CaEr2S4 (Pnma): calculated and measured properties

Density. Calculations give 5.16 g/cm³ with r2SCAN. Measurements give 5.18 g/cm³ (orthorhombic).